Calculated properties

With r2SCAN meta-GGA, we obtain for Tl2NiF5 [Cmcm] a net spin moment of 0.00 μ_B/atom.
With DFT (PBEsol), we obtain for CuAsF4 [Cmmm] (12 GPa) a net spin moment of 0.04 μ_B/atom.
With DFT (PBEsol), we obtain for CoNi2 intermetallic [P-3m1] (+6.75% [1-100]/[0001] shear strain) a net spin moment of 0.98 μ_B/atom.
Calculations on CuIn2SnO6 (copper indium tin oxide) [P-6m2] (in the unit cell of CdIn2SnO6) with HSE06 hybrid DFT yield a net spin moment of 0.13 μ_B/atom.
Calculations on CrPdCuAs (chromium palladium copper arsenide) [I4_1/amd] with DFT (PBE) yield a net spin moment of 0.69 μ_B/atom.
Calculations on CoGe2TeO6 [Fm-3m] with revTPSS yield a net spin moment of 0.30 μ_B/atom.
With DFT (PBE), we obtain for Mn4Co4CN [P4/mmm] (at 1.5 GPa) a net spin moment of 1.41 μ_B/atom.
With r2SCAN meta-GGA, we obtain for FeNiN (iron nickel nitride) [P4/mmm] a net spin moment of 0.96 μ_B/atom.
With DFT (PBE), we obtain for NiRhCo2 intermetallic [R-3m] a net spin moment of 1.16 μ_B/atom.
With DFT-LDA, we obtain for RbFeCl4 [P4/mmm] a net spin moment of 0.00 μ_B/atom.
With AM05, we obtain for Ba2HfMnO6 [P4/mmm] (remark: not the ground state) a net spin moment of 0.30 μ_B/atom.
Calculations on TiGaCl6 (titanium gallium chloride) [R3] with DFT-LDA yield a net spin moment of 0.12 μ_B/atom.
With DFT (PBE), we obtain for Mn6PtNi5 intermetallic [P2/m] a net spin moment of 2.21 μ_B/atom.
With DFT-LDA, we obtain for FeCoPt2 intermetallic [Cmmm] a net spin moment of 1.39 μ_B/atom.
With DFT (PBE), we obtain for TaW2ReSe8 (tantalum tungsten rhenium selenide) [Pmm2] (+1.6% strain applied along the [001] axis) a net spin moment of 0.00 μ_B/atom.
With DFT (PBE), we obtain for MnFeCoNi5 intermetallic [Pmm2] a net spin moment of 1.30 μ_B/atom.